Simulation summary

chalcopyrite CdSnAs2 [I-42d], +1.5% biaxial strain in the (001) plane
functional: DFT (PBEsol)
mean atomic volume: 28.3 Å³/atom